Calculated properties

Task: estimate the r2SCAN result for Ba$_{3}$PtAu$_{2}$ (#65).
Answer: calculated band gap E$_{g}$ 0.0 eV

Q: What does HSE06 give for LuGaO$_{3}$ (#185)?
A: The calculated band gap E$_{g}$ is 4.6 eV.